First-principles data

We ran LAK on r2SCAN geometries on a Ga atom (bonded to 4 O; 3.49 Å from the defect) at an O vacancy (charge 0; the missing O was bonded to 3 In; nearest metals In at 1.7 Å, In at 1.8 Å, In at 2.1 Å, Zn at 3.1 Å and In at 3.2 Å) in non-crystalline InGaZnO4 (remark: such values missed their lab check; a learned potential made the glass) and found that its nuclear quadrupole coupling constant C_Q of ⁷¹Ga is -15.4 MHz.

We ran rev-vdW-DF2//r2SCAN+rVV10 on the reaction O-H* + Ta(NtBu)(NMe2)3 → O-Ta(NHtBu)(NMe2)3* (Ta(NtBu)(NMe2)3 = (tert-butylimido)tris(dimethylamido)tantalum) at a full inhibitor layer of (dimethylamino)trimethylsilane (bound by SiMe3(NMe2) + H* → SiC3H9* + C2H7N; 0.7 per nm²) on methylated amorphous SiO2 with 2.8 Si-CH3/nm² and 1.4 OH/nm² (model of SiOCH) (1.45 nm² surface unit cell) (remark: not checked against measurements; one patch of a glass that a learned potential made; the slab may have a lower form) and found that its transition-state energy referenced to the reactants at infinite separation is 0.17 eV, its surface reaction barrier starting from the adsorbed state is 1.03 eV, its change in transition-state energy due to the inhibitor (inhibited − uninhibited, most favorable site on each) is 0.90 eV and its ΔE, separated reactants → adsorbed products is -1.24 eV.